DD-r²SCANH gives substitutional bismuth on the germanium site in tetragonal Na2BeGeSe4 in #82 (1/4 substitution) a theoretical largest spacing between adjacent energy levels near the Fermi level of 1.285 eV, a theoretical E_LUMO − E_HOMO of 1.172 eV, a total spin magnetic moment of the cell of 1 μB and a maximum site-projected spin moment of 0.128 μB. PBEsol predicts that trigonal ordered Cd0.5Zn0.5S in #156 has a theoretical largest spacing between adjacent energy levels near the Fermi level of 1.284 eV and a theoretical E_LUMO − E_HOMO of 1.284 eV. HSE06 gives substitutional sulfur on the arsenic site (6-fold site) in orthorhombic BaSrCdAs2 in #36 (1/12 substitution) a theoretical largest spacing between adjacent energy levels near the Fermi level of 1.083 eV and a theoretical E_LUMO − E_HOMO of 0.000 eV. HSE06 gives a neutral missing titanium atom in tetragonal Fr4TiSe4 in #121 (cell size N_atoms = 36) (remark: doubtful: the run may have ended in a false, metastable or unconverged electronic or spin state) a theoretical largest spacing between adjacent energy levels near the Fermi level of 1.383 eV and a theoretical E_LUMO − E_HOMO of 0.000 eV. r²SCAN0 predicts that a neutral gallium-on-aluminum antisite in chalcopyrite Ga0.5Al0.5As (cell size N_atoms = 40) has a theoretical largest spacing between adjacent energy levels near the Fermi level of 2.889 eV and a theoretical E_LUMO − E_HOMO of 2.889 eV. In experiments on undoped InGaO3 (β-Ga2O3 type, C2/m), the band gap is 3.3 eV (approximate). evGW@r²SCAN gives substitutional boron on the gallium site in hexagonal InGaO3 (1/6 substitution) (remark: doubtful) a theoretical largest spacing between adjacent energy levels near the Fermi level of 3.174 eV. PBEsol predicts that P substituting for Mg in MgAl2O4 in Cmcm (16.7% P) (remark: doubtful) has a theoretical largest spacing between adjacent energy levels near the Fermi level of 2.337 eV. DD-r²SCANH gives Si substituting for C in RbCrC2O6 in R-3 (1 in 8) a theoretical largest spacing between adjacent energy levels near the Fermi level of 6.340 eV, a theoretical E_LUMO − E_HOMO of 6.340 eV, a total spin magnetic moment of the cell of 12 μB and a maximum site-projected spin moment of 2.662 μB. When undoped Bi2Se3 (tetradymite, R-3m) is measured, the band gap is 0.27 eV (298 K). r²SCANh predicts that a neutral selenium self-interstitial in rhombohedral bismuth selenide in #167 (cell size N_atoms = 30) has a theoretical largest spacing between adjacent energy levels near the Fermi level of 1.268 eV and a theoretical E_LUMO − E_HOMO of 1.268 eV. rVV10 gives a neutral missing selenium atom (site 5 of 6) in trigonal ordered In0.5Ga0.5S0.25Se0.75 in #156 (cell size N_atoms = 48) a theoretical largest spacing between adjacent energy levels near the Fermi level of 0.366 eV and a theoretical E_LUMO − E_HOMO of 0.366 eV. HSE06 predicts that Mg6SSe5 in C2/m has a theoretical largest spacing between adjacent energy levels near the Fermi level of 2.783 eV and a theoretical E_LUMO − E_HOMO of 2.783 eV. DSH gives cubic RbKMnF6 in #216 a theoretical largest spacing between adjacent energy levels near the Fermi level of 9.702 eV, a theoretical E_LUMO − E_HOMO of 9.702 eV and a maximum site-projected spin moment of 2.846 μB.